DFT results

Within DFT (r2SCAN), F diffusion along the coincidence interface of Ir(111) with N-terminated TiN(111) (matched at 16:13 surface cells, rotated by 13.9°, TiN strained by 0.8% and 0.8%) (remark: this method missed its lab check; an idealized interface) is found to have a substitutional fluorine energy relative to the most stable fluorine state there of 0.00 eV and a relative stability of the F interstitial (energy above the lowest-energy F state there) of 0.01 eV.
Within RPBE, F migration along the Σ9 (114)[11̄0] symmetrical tilt grain boundary in fcc Ir (remark: the same calculation in r2SCAN missed its lab check) is found to have a substitutional fluorine energy relative to the most stable fluorine state there of 0.00 eV, an energy of the F–vacancy complex on Ir sites above the most stable F configuration there of 0.46 eV and a relative stability of the F interstitial (energy above the lowest-energy F state there) of 0.72 eV.
F diffusion along the Σ7 (321)[-111] symmetric tilt grain boundary in bcc W was studied in DFT-PBEsol (remark: the same calculation in r2SCAN missed its lab check), where its substitutional fluorine energy relative to the most stable fluorine state there equals 0.99 eV and its relative stability of the F interstitial (energy above the lowest-energy F state there) equals 0.00 eV.